Calculated properties

HSE06 ΔSCF on r2SCAN+rVV10 geometries predicts that a surface Al atom (bonded to 5 O, and to O of the adsorbate; 2.0 Å below the adsorbate-free surface's top heavy atom) beside intact adsorbed MeCHO on a-Al$_{2}$O$_{3}$ (7.2 OH/nm²) (at a coverage of 0.90/nm²) (remark: one small patch, and a learned potential made the glass; the surface is metastable, as it has a lower form; at best metastable, as a reacted form is lower) has a XPS chemical shift of Al 2p3/2 from the substrate component of 0.69 eV.